Computed values

RbFeCrSe2 [I-4m2] by r²SCAN (remark: the magnetic order is undecided) → largest atomic magnetic moment 3.53 Bohr magnetons, magnetization 0.10 T, energy gain of the FM state over the most stable alternative spin configuration -427 meV per magnetic atom
Mn2WBr7 [P2] by r²SCAN+U+rVV10 → formation energy per atom -0.97 eV/atom
CsIn3As2Te2 [I-4m2], start: r²SCAN by GW (G0W0 from r²SCAN) → computed VBM–CBM gap 1.20 eV
Ag2TaNbO6 [R3] by r²SCANh → volume 12.1 A^3/atom
ScGaCl2F4 [P1], spin-paired calculation by r²SCAN+U → theoretical density 3.23 g/cm^3
BaSrHfO4 [Pnma] by HSEsol → formation energy per atom -3.32 eV/atom
ThZnSbN [P4/nmm] by r²SCAN → volume 21.2 A^3/atom
RbVF3 [Fd-3m] by a test of r²SCAN+U's magnetic order (no splitting calculated) → HSE06-calculated average altermagnetic (AM) splitting of opposite-spin bands 0.000 eV